Calculated properties

1. Ag5PSe6 (space group C2/m): r2SCAN interband ε2 (0.5 eV) 97, interband ε2 (0.75 eV) 46, interband ε2 (1 eV) 23, interband ε2 (1.25 eV) 14, interband ε2 (1.5 eV) 10, interband ε2 (2 eV) 5.4
2. BaSrZnGe (space group F-43m): r2SCAN interband ε2 (0.5 eV) 105, interband ε2 (0.75 eV) 54, interband ε2 (1 eV) 26, interband ε2 (1.25 eV) 39, interband ε2 (1.5 eV) 19, interband ε2 (2 eV) 17
3. Al2 Ga2 La1 (space group I4/mmm): r2SCAN interband ε2 (0.5 eV) 43, interband ε2 (0.75 eV) 34, interband ε2 (1 eV) 29, interband ε2 (1.25 eV) 41, interband ε2 (1.5 eV) 34, interband ε2 (2 eV) 24
4. Cd1 F12 Hg4 (space group I4/mmm): r2SCAN interband ε2 (0.5 eV) 4.4, interband ε2 (0.75 eV) 3.6, interband ε2 (1 eV) 1.2, interband ε2 (1.25 eV) 0.45, interband ε2 (1.5 eV) 0.14, interband ε2 (2 eV) 0.68
5. Ag1 Mg1 Sr1 (space group P6̄2m): r2SCAN interband ε2 (3 eV) 3.5, interband ε2 (5 eV) 1.9
6. Co5 Ta1 Ti4 (space group P4/mmm): r2SCAN interband ε2 (3 eV) 27, interband ε2 (5 eV) 10
7. Ag9 Al2 Mg1 (space group P4/mmm): r2SCAN interband ε2 (0.5 eV) 72, interband ε2 (0.75 eV) 28, interband ε2 (1 eV) 11, interband ε2 (1.25 eV) 5.2, interband ε2 (1.5 eV) 4.2, interband ε2 (2 eV) 6.2
8. Au1 Bi2 (space group P3̄m1): r2SCAN+rVV10 interband ε2 (0.5 eV) 61, interband ε2 (0.75 eV) 79, interband ε2 (1 eV) 93, interband ε2 (1.25 eV) 61, interband ε2 (1.5 eV) 32, interband ε2 (2 eV) 21
9. L12 TmIn₃: r2SCAN interband ε2 (0.5 eV) 69, interband ε2 (0.75 eV) 26, interband ε2 (1 eV) 37, interband ε2 (1.25 eV) 42, interband ε2 (1.5 eV) 38, interband ε2 (2 eV) 31
10. Au1 Mg4 Pd2 Pt1 (space group R3̄m): r2SCAN interband ε2 (0.5 eV) 97, interband ε2 (0.75 eV) 34, interband ε2 (1 eV) 12, interband ε2 (1.25 eV) 6.3, interband ε2 (1.5 eV) 4.6, interband ε2 (2 eV) 6.6
11. Ca2 Cu1 Ni1 (space group Amm2): r2SCAN interband ε2 (0.5 eV) 37, interband ε2 (0.75 eV) 40, interband ε2 (1 eV) 24, interband ε2 (1.25 eV) 18, interband ε2 (1.5 eV) 17, interband ε2 (2 eV) 15
12. TiNbMoAl (space group F-43m): r2SCAN interband ε2 (3 eV) 25, interband ε2 (5 eV) 10
13. Ge6 Ta1 Ti2 (space group C222): r2SCAN interband ε2 (0.5 eV) 41, interband ε2 (0.75 eV) 33, interband ε2 (1 eV) 31, interband ε2 (1.25 eV) 26, interband ε2 (1.5 eV) 29, interband ε2 (2 eV) 28
14. Ce1 Ga1 Ni1 (space group P6̄2m): r2SCAN interband ε2 (0.5 eV) 54, interband ε2 (0.75 eV) 47, interband ε2 (1 eV) 41, interband ε2 (1.25 eV) 39, interband ε2 (1.5 eV) 34, interband ε2 (2 eV) 19
15. CaRh4Ge2 (space group P42/mnm): r2SCAN interband ε2 (0.5 eV) 50, interband ε2 (0.75 eV) 46, interband ε2 (1 eV) 40, interband ε2 (1.25 eV) 32, interband ε2 (1.5 eV) 31, interband ε2 (2 eV) 27
16. Ag1 Au4 Bi1 (space group P6/mmm): r2SCAN interband ε2 (3 eV) 11, interband ε2 (5 eV) 5.0
17. Hf2 Se6 Ta1 (space group C2/m): r2SCAN+rVV10 interband ε2 (0.5 eV) 1.3, interband ε2 (0.75 eV) 1.6, interband ε2 (1 eV) 0.69, interband ε2 (1.25 eV) 2.5, interband ε2 (1.5 eV) 6.1, interband ε2 (2 eV) 15
18. Au4In3Ge (space group Pmm2): r2SCAN interband ε2 (3 eV) 8.2, interband ε2 (5 eV) 3.9
19. Co3 Fe1 Ti4 (space group P4/mmm): r2SCAN interband ε2 (0.5 eV) 20, interband ε2 (0.75 eV) 12, interband ε2 (1 eV) 11, interband ε2 (1.25 eV) 14, interband ε2 (1.5 eV) 19, interband ε2 (2 eV) 22
20. In1 Nb1 Ta1 (space group I4mm): r2SCAN interband ε2 (0.5 eV) 36, interband ε2 (0.75 eV) 28, interband ε2 (1 eV) 28, interband ε2 (1.25 eV) 24, interband ε2 (1.5 eV) 22, interband ε2 (2 eV) 19
21. Au3 Cu1 La2 (space group Fmmm): r2SCAN interband ε2 (0.5 eV) 56, interband ε2 (0.75 eV) 47, interband ε2 (1 eV) 36, interband ε2 (1.25 eV) 31, interband ε2 (1.5 eV) 21, interband ε2 (2 eV) 6.3
22. As1 Ba2 Bi1 Ga1 (space group P2₁/m): r2SCAN+rVV10 interband ε2 (3 eV) 9.3, interband ε2 (5 eV) 7.1
23. Au3In2Sn2 (space group C2/m): r2SCAN interband ε2 (3 eV) 8.8, interband ε2 (5 eV) 3.8
24. GaAl14Si (space group Amm2): r2SCAN interband ε2 (3 eV) 6.2, interband ε2 (5 eV) 1.3